DFT results

## Ga3Te2Se, Sb_{Te} center (site 4 of 4) in a sheet, 25% Sb
DFT (r2SCAN) results
remark: doubtful
workfunction: 5.1 eV

## FeB-type TiSi(0 0 1) surface, 9.9 Å film
DFT (r2SCAN) results
workfunction: 4.1 eV

## orthorhombic TiAl(1 1 0) surface [Pmmm], 4.7 Å film
AM05 results
DOS near E_F (about ±0.2 eV): 1.284 states/eV per atom

## NiSi2 [Fm-3m], (111) surface, 6.2 Å film
DFT (PBEsol) results
surface formation energy: 1.3 J m⁻²

## hexagonal ordered Sn0.5Ge0.5(10-10) surface [P6_3mc], 7.4 Å film, hydrogen-capped
DFT (PBE) results
ionization potential (IP): 4.6 eV

## triclinic In5GaAs4N2 [P1]
MACE-MPA-0 (machine-learned potential) results
Voigt–Reuss–Hill shear modulus: 26.48 GPa
Young's modulus (Voigt–Reuss–Hill average): 70.26 GPa
highest Gamma-point phonon wavenumber of the calculated cell: 450.8 cm-1
energy of mixing ΔE_mix (reference states: In5GaAs6 and In5GaN6, both in space group Cm): 76.55 meV/atom
ν_H: 0.327
Vickers hardness H_V from an empirical formula: 3.998 GPa

## Fe3Ga, (111) film, about 8 Å thick, with Mn for the outermost Fe
r²SCAN+rVV10 results
DOS near E_F (about ±0.2 eV): 0.646 states/eV per atom
spin polarisation of the electronic states near the Fermi level: -47.62 %
maximum spin magnetic moment on a single atom: 3.655 μ_B

## orthorhombic TiO2 [Imma], N_{O} center (site 1 of 2), under +3% of biaxial strain in the (100) plane, 5% N
DFT (LDA) results
total spin magnetic moment of the cell: 1 μ_B
maximum spin magnetic moment on a single atom: 0.748 μ_B